Calculations on orthorhombic CaIrGa intermetallic (Pnma, orthorhombic) with DFT (PBE) yield a crystallographic density D_x of 8.50 g/cm3, an E_compound − E_competing phases of -12 meV/atom, an atomisation energy per atom of 4.55 eV/atom and a density of states at the Fermi level of 0.44 per eV per atom.
With r2SCAN+rVV10, we obtain for orthorhombic sodium protactinium oxide NaPa₃O₈ (Cmmm, orthorhombic) a crystallographic density D_x of 8.94 g/cm3 and an atomisation energy per atom of 7.46 eV/atom.
Calculations on cubic Rb₂AgAsCl₆ (Fm3̄m, cubic) with r2SCAN+rVV10 yield a crystallographic density D_x of 3.50 g/cm3, an E_compound − E_competing phases of 8 meV/atom and an atomisation energy per atom of 3.02 eV/atom.
With r2SCAN+rVV10, we obtain for tetragonal barium gallium germanide BaGa₂Ge₂ (I4/mmm, tetragonal) a crystallographic density D_x of 6.04 g/cm3, an atomisation energy per atom of 3.69 eV/atom and a density of states at the Fermi level of 0.336 per eV per atom.